Cs4Li4CrMo3O16 in P-43m, (110) surface, no spin
functional: r2SCAN+rVV10
surface energy σ: 0.39 J m⁻²

tetragonal La2BeAl2O7 in P-42_1m, No. 113
functional: r²SCAN
bulk modulus K: 138 GPa

CaPbCdF6 in P-3m1
functional: r2SCAN+rVV10
ρ_calc: 6.09 g/cm3
E_compound − E_competing phases: 26 meV per atom
cohesive energy: 4.44 eV atom⁻¹

monoclinic Mg3ZnO4 in Cm, No. 8
functional: r²SCAN
V/N: 9.4 Å3/atom

tetragonal KNaMgSnSe4 in P422, No. 89
functional: r2SCAN+rVV10
Wulff-shape surface energy Σγ_hkl A_hkl/ΣA_hkl: 0.38 J m⁻²
Wulff area ratio A_{hkl}/A_total for the dominant form: 39 %
flatness of the Wulff construction: 1
degree of elongation of the equilibrium particle shape: 2.39
ECS sphericity: 0.87
E_f of a 5 nm nanoparticle: -1.015 eV atom⁻¹

hexagonal Sr2PtZn in P6_3/mmc, No. 194
functional: r2SCAN+rVV10
magnetization M: 0.00 μB per atom

BaPbSnTeSe2 in P3m1
functional: an optimally tuned hybrid (PBE-based, with a spin-orbit correction)
computed band gap indirectness (E_dir − Eg) from the optimally tuned hybrid: 0.00 eV

orthorhombic Cs2Sr3Ti4O11F2 in Fmm2, No. 42
functional: HSE06
computed energy band gap: 2.57 eV

orthorhombic Ca4SiTe2 in Pnma, No. 62
functional: r²SCAN
magnetization M: 0.00 μB per atom

Ca6HfO8 in Fmmm, (010) surface
functional: r²SCAN
surface energy σ: 0.90 J m⁻²

orthorhombic Y5Ru3 in Pnma, No. 62
functional: a learned potential, on a structure that the potential relaxed and DFT didn't
mean atomic volume of the structure optimised with a machine-learned potential and not with DFT: 22.98 Å3/atom
E_f (MLIP energy and geometry, not DFT-relaxed): -0.232 eV atom⁻¹
machine-learned force field energy above the hull of competing phases (MLFF-optimised geometry, not optimised by DFT): 84 meV per atom

Mg11PtW12O48 in P2
functional: r2SCANh
formation enthalpy: -2.53 eV atom⁻¹

Li4CdGe2TeSe6 in Cc
functional: HSE06
computed smallest valence-to-conduction band separation at the same k-point: 2.57 eV
computed band gap in the presence of spin-orbit coupling: 2.41 eV

orthorhombic CuHg2Be2GaTe6 in P222_1, No. 17
functional: HSE06
computed energy band gap: 1.48 eV

Sc6Ni15Si7 in R3m
functional: r²SCAN
formation enthalpy: -0.74 eV atom⁻¹

monoclinic SrCaBN2Cl in P2_1/m, No. 11
functional: r2SCAN+U ΔSCF, scaled to measurement
estimated position of the lowest-energy 4f–5d absorption of trivalent cerium: 2.84 eV